Simulation summary

Within SevenNet-0 (machine-learned potential), monoclinic La4Ag2As4SO (space group Cm, No. 8) (remark: doubtful: the cell and its end members may not have kept one structure) is found to have an energy relative to the composition-weighted average of La2AgAs2O and La2AgAs2S in their C2/m forms of 37.02 meV/atom.